Calculated properties

We ran r2SCAN+D4 on monoclinic STeTi in P2<sub>1</sub>/m, No. 11 and found that its width of the hyperbolic range of photon energy is 0.00 eV, its chroma C* is 8, its lightness L* is 65, its redness a* is 6, its yellowness b* is 5 and its least plasma energy over polarisations is 0.64 eV.

When hexagonal BaO<sub>4</sub>Sn<sub>3</sub> in P-62c, No. 190 is calculated with PBEsol, with HSE06's band energies, the acoustic phonons' share of the electrons' resistance, to the nearest 5% is 5 %, the momentum relaxation time of electrons is 17 fs, the electron mobility from full matrix elements, along the best axis is 55 cm²/(V s), the size of the Seebeck coefficient with 10¹⁸ electrons per cm³, by that model is 380 μV/K, the electrons' density-of-states mass on HSE06's bands is 0.58 mₑ and the electron mobility in the basal plane, where the crystal is tetragonal, trigonal or hexagonal is 55 cm²/(V s).

When Sr4CaGe3 in I4/mcm is calculated with DFT-r2SCAN, the formation energy is -0.7 eV/atom.

When tetragonal Rh<sub>3</sub>Ti<sub>4</sub> in I4/mmm, No. 139 is calculated with DFT-r2SCAN, the calculated band gap is 0.0 eV.

When NaHf3S6 in C2/m is calculated with r2SCAN+rVV10, the net magnetic moment is 0.0 μB/atom.

We ran DFT-HSE06 on orthorhombic Mg<sub>2</sub>O<sub>3</sub>Zn in Immm, No. 71 and found that its calculated band gap is 4.8 eV.

We ran DFT-r2SCAN on the (013) face of orthorhombic CoGe<sub>8</sub>Sc<sub>4</sub> in Pmm2, No. 25 (treated as non-magnetic) and found that its surface energy is 1.1 J/m2.

When A15 GaMo<sub>3</sub> is calculated with DFT-r2SCAN, the density is 9.86 g/cm³, the energy above competing phases is -118 meV/atom, the cohesive energy is 5.12 eV/atom and the states at Fermi level is 0.44 per eV per atom.